DFT results

Within ωB97M-V//ωB97X-D3(BJ), gas-phase dissociative attachment (e + Zn(SiCl3)Cl → SiCl3⁻ + ZnCl) (remark: not checked against measurements) is found to have a thermochemical threshold E_th(0 K) of 0.09 eV.
Within PBE0-D3(BJ)//ωB97X-D3(BJ), the gas-phase ion-pair formation e⁻ + 1-C6H12 → CH3CH2CHCH2CHCH2⁺ + H⁻ + e⁻ (parent molecule: 1-hexene) (remark: not checked against measurements) is found to have a thermochemical threshold E_th(0 K) of 10.12 eV.
the gas-phase dissociative electron attachment e⁻ + SiF3(NiPr2) → SiF2(NiPr2) + F⁻ was studied in PBE0-D3(BJ)//ωB97X-D3(BJ) (remark: not checked against measurements), where its thermochemical threshold E_th(0 K) equals 3.51 eV.
Within ωB97M-V//ωB97X-D3(BJ), the gas-phase dissociative electron attachment e⁻ + BMe2(OSiMe3) → BMe(OSiMe3)⁻ (rearranged) + CH3 (remark: not checked against measurements) is found to have a thermochemical threshold E_th(0 K) of 3.15 eV.
the gas-phase dissociative ionization e⁻ + Hf(NCO)3 → Hf(NCO)2 + NCO⁺ + 2 e⁻ was studied in r²SCAN-D4//ωB97X-D3(BJ) (remark: not checked against measurements), where its thermochemical threshold E_th(0 K) equals 17.22 eV.
the gas-phase EI fragmentation SiH2ClBr + e⁻ → [SiHClBr]⁺ + H + 2e⁻ was studied in PBE0-D3(BJ)//ωB97X-D3(BJ) (remark: not checked against measurements), where its thermochemical threshold E_th(0 K) equals 11.43 eV.
the gas-phase dissociative ionization e⁻ + CNMe → NMe + C⁺ + 2 e⁻ (parent molecule: methyl isocyanide) was studied in CCSD(T)//ωB97X-D3(BJ), where its thermochemical threshold E_th(0 K) equals 19.91 eV.
the gas-phase dissociative electron attachment e⁻ + TiCl(NMe2) → TiCl + NMe2⁻ was studied in PBE0-D3(BJ)//ωB97X-D3(BJ) (remark: not checked against measurements), where its thermochemical threshold E_th(0 K) equals 3.07 eV.
electron-impact dissociative attachment of TaO2 gas forming TaO and O⁻ was studied in r²SCAN-D4//ωB97X-D3(BJ) (remark: not checked against measurements), where its thermochemical threshold E_th(0 K) equals 5.62 eV.
Within B2GP-PLYP-D3(BJ)//ωB97X-D3(BJ), the gas-phase dissociative electron attachment e⁻ + GeMe(OH)2 → Ge(OH)2 + CH3⁻ (remark: not checked against measurements) is found to have a thermochemical threshold E_th(0 K) of 1.01 eV.
Within B2GP-PLYP-D3(BJ)//ωB97X-D3(BJ), the gas-phase dissociative ionization e⁻ + Al(nPr)Cl → Al(nPr) + Cl⁺ + 2 e⁻ (remark: not checked against measurements) is found to have a thermochemical threshold E_th(0 K) of 16.59 eV.
the gas-phase dissociative electron attachment e⁻ + Mo(NtBu)F2 → MoF2⁻ + NtBu was studied in ωB97M-V//ωB97X-D3(BJ) (remark: not checked against measurements; a ground state's spin is unsure), where its thermochemical threshold E_th(0 K) equals 3.49 eV.
Within r²SCAN-D4//ωB97X-D3(BJ), the gas-phase dissociative ionization e⁻ + GaMe2(OPh) → GaMe2⁺ + OPh + 2 e⁻ (remark: not checked against measurements) is found to have a thermochemical threshold E_th(0 K) of 9.31 eV.
the gas-phase dipolar dissociation e⁻ + Ge(O)H2 → GeH2⁺ (ion–neutral complex) + O⁻ + e⁻ was studied in r²SCAN-D4//ωB97X-D3(BJ) (remark: not checked against measurements), where its thermochemical threshold E_th(0 K) equals 12.11 eV.
the gas-phase EI fragmentation POF2 + e⁻ → [PF2]⁺ + O + 2e⁻ was studied in r²SCAN-D4//ωB97X-D3(BJ) (remark: not checked against measurements), where its thermochemical threshold E_th(0 K) equals 14.35 eV.
the gas-phase ion-pair dissociation e⁻ + SF3Br → SF2Br⁺ + F⁻ + e⁻ was studied in B2GP-PLYP-D3(BJ)//ωB97X-D3(BJ) (remark: not checked against measurements), where its thermochemical threshold E_th(0 K) equals 8.29 eV.